Calculated properties

COOH* on Ru(0001) at an EtCp precoverage of 1.9 nm⁻², in-plane cell area 1.59 nm²
functional: RPBE//rev-vdW-DF2
remark: the same calculation in rev-vdW-DF2 missed its lab check on clean surfaces
formation energy (gas-phase references: H2O, CH4, H2): 2.17 eV

V_O+H complex in a-InZnO with In:Zn = 1:5, site-averaged, EF at the CBM, relative to ½O2 and ½H2
functional: DD-PBE0
remark: a learned potential made the glass; not checked against measurements
defect formation energy, q = +1: 3.12 eV

cyclo[C(CH3)(SiH)CHCHCHCH] adsorbed on Sc/Si-terminated ScSi(010) (axes c < a < b)
functional: rev-vdW-DF2
remark: this method missed its lab check; the program warned about an electronic state
formation energy (gas-phase references: CH4, SiH4, H2): 5.04 eV

nitrogen substituting for oxygen in amorphous indium gallium zinc oxide (In:Ga:Zn = 3:1:1), O site originally coordinated by two Zn (1.91, 1.94 Å) and one In (2.10 Å), Fermi level at the CBM, referenced to ½N2 and ½O2
functional: HSE06
remark: a learned potential made the glass; not checked against measurements, and a related check on crystals missed; one site in one model; may include the glass's own relaxation
defect formation energy, q = -1: 4.30 eV

CH2C(O)CHC(CH)O adsorbed on Rh(111) precovered with 4.0 N per nm², 1.01 nm² cell
functional: rev-vdW-DF2
remark: this method missed its lab check on clean surfaces
formation energy (gas-phase references: CH4, H2O, H2): 6.00 eV
adsorption energy relative to that on the clean surface (positive = destabilized): 0.46 eV

TaSi2 (space group P6222), neutral Ta vacancy, rich limits set by the pure elements or spontaneous vacancies, ignoring other compounds
functional: optB86b-vdW on r²SCAN geometries
remark: not checked against measurements
energy of formation at Ta-rich chemical potentials: 3.09 eV
energy of formation at Si-rich chemical potentials: 1.73 eV

Pt(CH2CHCH2)(CH2CHCH) adsorbed on Si-terminated PtSi(011) (axes b < a < c)
functional: RPBE//rev-vdW-DF2
remark: the same calculation in rev-vdW-DF2 missed its lab check
formation energy w.r.t. Pt(s) + CH4(g) + H2(g): 5.76 eV

WC (space group P-6m2), neutral C vacancy, rich limits set by the pure elements or spontaneous vacancies, ignoring other compounds
functional: optB86b-vdW on r²SCAN geometries
remark: not checked against measurements
energy of formation at W-rich chemical potentials: 2.16 eV
energy of formation at C-rich chemical potentials: 2.65 eV

adsorbed IrF on Ir(211) with preadsorbed F at 5.5 atoms/nm², in-plane cell area 1.09 nm²
functional: rev-vdW-DF2
remark: this method missed its lab check on clean surfaces
formation energy w.r.t. Ir(s) + HF(g) + H2(g): 0.55 eV
adsorption energy relative to that on the clean surface (positive = destabilized): 0.79 eV

nitrogen substituting for oxygen in amorphous indium gallium zinc oxide (In:Ga:Zn = 1:2:1), O position with an original first shell of Ga at 1.84 Å, Zn at 1.92 Å and In at 2.10 Å, EC − EF = 0, w.r.t. ½N2 and ½O2
functional: HISS
remark: a learned potential made the glass; not checked against measurements, and a related check on crystals missed; one site in one model; includes a lasting rearrangement of the glass
defect formation energy, q = -1: 3.63 eV

atomic P adsorbed on Si-terminated CoSi2(111)
functional: RPBE//rev-vdW-DF2
remark: the same calculation in rev-vdW-DF2 missed its lab check
formation energy with PH3(g) and H2(g) as reference states: -0.34 eV

TiCpCl2 adsorbed on Si-terminated C49-TiSi2(021) (axes a < c < b)
functional: RPBE//rev-vdW-DF2
remark: the same calculation in rev-vdW-DF2 missed its lab check; the surface itself rearranges
ΔEf [Ti(s), CH4(g), HCl(g), H2(g) reference]: 2.66 eV

Cu (space group Fm-3m), copper self-interstitial (Cu_i), two Cu atoms sharing one Cu site, pair axis roughly ∥ ⟨100⟩
functional: PBEsol
remark: not checked against measurements
energy of formation: 3.45 eV

Hf(CH3)2Cp adsorbed on Si-terminated HfSi(210) (axes b < c < a)
functional: rev-vdW-DF2
remark: this method missed its lab check
formation energy w.r.t. Hf(s) + CH4(g) + H2(g): 4.02 eV

self-trapped holes (a peroxide at charge +2) in amorphous In-Zn oxide (In:Zn = 2:1), on atoms within a few Å of an O site at the top of the valence band, originally bonded to Zn at 1.88 Å, Zn at 1.90 Å, In at 2.05 Å, Fermi level at the conduction band minimum, against the perfect film
functional: HSE06
remark: a learned potential made the glass; not checked against measurements, and a related check on crystals missed; one site in one model
defect formation energy, q = +2: 2.08 eV

CHCC* on Al/Co-terminated CoAl(110)
functional: rev-vdW-DF2
remark: this method missed its lab check
formation energy with CH4(g) and H2(g) as reference states: 4.39 eV